Q: What does r2SCAN meta-GGA give for H_i defect in amorphous In-Ga-Zn oxide, cation ratio In:Ga:Zn = 1:1:4 (remark: a learned potential made the glass; not checked against measurements)?
A: The standard deviation over sites of the lowest single-hop barrier (charge +1, the proton moves to another O) is 0.25 eV.

Q: What does r2SCAN meta-GGA give for V_O defect in amorphous In-Ga-Zn oxide, In/Ga/Zn = 4/1/1 (remark: a learned potential made the glass; not checked against measurements)?
A: The standard deviation over sites of the lowest single-hop barrier (charge +2, the vacancy moves) is 0.26 eV.

Q: What does r2SCAN meta-GGA give for an O vacancy binding two H atoms in amorphous In-Ga-Zn-O (In:Ga:Zn = 1:3:2) (remark: a learned potential made the glass; not checked against measurements)?
A: The standard deviation over sites of the lowest single-hop barrier (charge 0, H moves among the metals) is 0.31 eV, the standard deviation over sites of the lowest single-hop barrier (charge 0, from two H on metals to H2) is 0.17 eV and the standard deviation over sites of the lowest single-hop barrier (charge 0, from two H on metals to one H on metal and a hydroxyl) is 0.55 eV.

Task: estimate the HISS result for interstitial H in amorphous InGaZnO4 of low density (5.24 g/cm³) (remark: a learned potential made the glass; not checked against measurements).
Answer: standard deviation over sites of the lowest single-hop barrier (charge +1, the proton moves to another O) 0.32 eV

Task: estimate the HSE06 hybrid DFT result for H_i defect in amorphous In-Ga-Zn oxide, cation ratio In:Ga:Zn = 2:3:1 (remark: a learned potential made the glass; not checked against measurements; only 13 of 32 sites gave a value; in r2SCAN it would probably ionise first at some sites; a larger cell would probably lower r2SCAN's barrier at some sites).
Answer: standard deviation over sites of the lowest single-hop barrier (charge -1, from H on metal to a hydroxyl) 0.36 eV

Task: estimate the DD-PBE0 result for an O vacancy binding two H atoms in amorphous In-Ga-Zn-O (In:Ga:Zn = 1:2:1) (remark: a learned potential made the glass; not checked against measurements; a larger cell would probably lower r2SCAN's barrier at some sites).
Answer: standard deviation over sites of the lowest single-hop barrier (charge 0, from two H on metals to H2) 0.25 eV

Q: What does DD-PBE0 give for an O vacancy holding one H in amorphous In-Ga-Zn oxide (In:Ga:Zn = 10:1:1) (remark: a learned potential made the glass; not checked against measurements; in r2SCAN it would probably ionise first at some sites)?
A: The standard deviation over sites of the lowest single-hop barrier (charge +1, from H on metal to a hydroxyl) is 0.30 eV and the standard deviation over sites of the lowest single-hop barrier (charge +1, H moves among the metals) is 0.49 eV.

Task: estimate the DD-PBE0 result for two H sitting in one O vacancy of amorphous In-Ga oxide having In:Ga = 1:5 (remark: a learned potential made the glass; not checked against measurements).
Answer: standard deviation over sites of the lowest single-hop barrier (charge 0, H moves among the metals) 0.38 eV, standard deviation over sites of the lowest single-hop barrier (charge 0, from two H on metals to one H on metal and a hydroxyl) 0.34 eV and standard deviation over sites of the lowest single-hop barrier (charge 0, from two H on metals to H2) 0.30 eV